Calculated properties

Si2GeO6 [C222], +2% biaxial strain in the (010) plane / DFT-LDA / me*: 0.55 m_e
TiSiO4 [Pmma, #51], (001) plane strained biaxially by +1.5% / GGA-PBE (remark: doubtful) / me*: 1.38 m_e
PbFCl-type LaOCl, (100) plane strained biaxially by +4.5% / GGA-PBE / me*: 1.13 m_e
SiO2 [Ama2, #40] / GGA-PBEsol / me*: 0.56 m_e; vs experiment: SiO2 (amorphous): electron mass = 0.5 m_e (film, tunnelling effective mass, thermally grown thin oxide, Fowler-Nordheim tunnelling)
Al2SeS, sheet, biaxially strained in plane by +2% / GGA-PBEsol / me*: 0.48 m_e
SnHf2SiO8 [Cmm2, #35], (010) plane strained biaxially by +1.5%, remaining dimensions unchanged / GGA-PBE / me*: 0.41 m_e
SnTiBa2O6 [P4/mmm, #123], +1.2% uniaxial strain parallel to [001] / GGA-PBE / me*: 0.39 m_e
PbHfCa2O6 [P4/mmm, #123] / TPSS / me*: 0.22 m_e
GaAlS3 [R3c, #161] / RPBE / me*: 0.16 m_e
Zr2SrBaO6 [P4/mmm, #123], (001) plane strained biaxially by +1.5%, remaining dimensions unchanged / GGA-PBE / me*: 0.50 m_e
W4S7Te [Cm, #8] / GFN1-xTB (tight binding) / me*: 0.84 m_e
Mo2SSe3, sheet, biaxially strained in plane by +0.8% / optB86b-vdW / me*: 0.48 m_e
HgCd5S6 [P3m1, #156], +2.25% shear deformation between [0001] and [11-20] / DFT-LDA / me*: 0.07 m_e
GaIn3Te4, sheet, biaxially strained in plane by +4.5% / BLYP / me*: 0.14 m_e
Al3Ga3In2N8 [Cm, #8], +0.5% uniaxial strain parallel to [001] / GGA-PBE (remark: doubtful: the differences between the cells may be largely numerical noise or rounding) / me*: 0.17 m_e
Sn3GeSi2N8 [Pm] / GGA-PBE / me*: 0.23 m_e